the gas-phase reaction Mo(MeCp)(CO)(NO) + HOSiH2OSiH2OH → MoH(OSiH2OSiH2OH)(MeCp)(CO)(NO), second reactant: a molecular model of a pair of neighbouring silanols; surface modeled: silica by transition-state theory with Eckart tunneling on ωB97M-V//ωB97X-D3(BJ) (remark: not checked against measurements; a proton relay through the neighboring OH wasn't searched, and can be far lower; overstated, as the saddle lies below the reactants) -> high-pressure-limit log₁₀(reaction efficiency per collision) at 100 °C -2.7, high-pressure-limit log₁₀(reaction efficiency per collision) at 200 °C -3.8, high-pressure-limit log₁₀(reaction efficiency per collision) at 300 °C -4.5, high-pressure-limit log₁₀(reaction efficiency per collision) at 400 °C -5.0